Formula; Symmetry; Functional; Result
tetragonal Pd2CuAu; P4/mmm, No. 123; DFT (r2SCAN); "EFG V_zz (Au) 0.40 ×10²¹ V/m²; quadrupole asymmetry parameter for gold 0.00; Au quadrupolar coupling constant C_Q (absolute value) 5.34 MHz; maximum gold nuclear quadrupole resonance (NQR) frequency 2.67 MHz"
tetragonal Ca2Rh3IrSb4; P-4m2, No. 115; DFT (r2SCAN); "EFG V_zz (Ir) -4.96 ×10²¹ V/m²; quadrupole asymmetry parameter for iridium 0.00"
Rh6IrCu; C2/m; DFT (r2SCAN); "EFG V_zz (Ir) -2.30 ×10²¹ V/m²; quadrupole asymmetry parameter for iridium 0.97; Ir quadrupolar coupling constant C_Q (absolute value) 45.3 MHz; maximum iridium nuclear quadrupole resonance (NQR) frequency 26.0 MHz"
hexagonal PrAuSn; P63/mmc, No. 194; DFT (r2SCAN); "EFG V_zz (Au) 32.2 ×10²¹ V/m²; quadrupole asymmetry parameter for gold 0.00; Au quadrupolar coupling constant C_Q (absolute value) 426 MHz; maximum gold nuclear quadrupole resonance (NQR) frequency 213 MHz"
hexagonal YAuZn; P63/mmc, No. 194; DFT (r2SCAN); "EFG V_zz (Au) 43.3 ×10²¹ V/m²; quadrupole asymmetry parameter for gold 0.00; Au quadrupolar coupling constant C_Q (absolute value) 573 MHz; maximum gold nuclear quadrupole resonance (NQR) frequency 286 MHz"
monoclinic La6Os2PtBr3; C2/m, No. 12; r2SCAN+rVV10; "EFG V_zz (Os) -17.5 ×10²¹ V/m²; quadrupole asymmetry parameter for osmium 0.01; Os quadrupolar coupling constant C_Q (absolute value) 364 MHz; maximum osmium nuclear quadrupole resonance (NQR) frequency 182 MHz"
hexagonal Y3IrPd2In3; P-62m, No. 189; DFT (r2SCAN); "EFG V_zz (Ir) 12.6 ×10²¹ V/m²; quadrupole asymmetry parameter for iridium 0.00; Ir quadrupolar coupling constant C_Q (absolute value) 248 MHz; maximum iridium nuclear quadrupole resonance (NQR) frequency 124 MHz"
cubic Y2Ir2O7; Fd-3m, No. 227; DFT (r2SCAN); "EFG V_zz (Ir) -10.5 ×10²¹ V/m²; quadrupole asymmetry parameter for iridium 0.00; Ir quadrupolar coupling constant C_Q (absolute value) 207 MHz; maximum iridium nuclear quadrupole resonance (NQR) frequency 104 MHz"